Computed values

Formula & Symmetry & System & experimental value & Theory & E_vac − E_F [eV] \\
\hline
dhcp gold(0001) & - & 16.8-Å-thick slab & Au (phase not stated): work function 5.1 eV (typical value, very clean surface) & SCAN & 5.33 \\
CoPtSi2(100) & Pmn21, No. 31 & 8.6-Å-thick slab & - & PW91 & 4.68 \\
hexagonal close-packed zirconium(10-10) & - & 8.3-Å-thick slab & Zr (P63/mmc): work function 4.21 eV (polycrystal, thermionic) & DFT-PBEsol & 4.47 \\
TiSnS2Se2 & P2/m & sheet, 1 layer & - & optB86b-vdW & 6.00 \\